We ran GGA-PBEsol on PbSi2CGe2 [P3m1] and found that its D_calc is 6.407 g/cm³, its avg. NN distance rNN is 2.275 Å, its lattice parameter along the a axis is 3.207 Å, its unit-cell parameter c is 12.24 Å and its mean bond length between the Pb site and its 10 nearest neighbours is 3.206 Å.
We ran CHGNet 0.3.0 (machine-learned potential) on orthorhombic TiVO4 [Pmn2_1, #31] and found that its atomic volume is 11.7 Å^3/atom.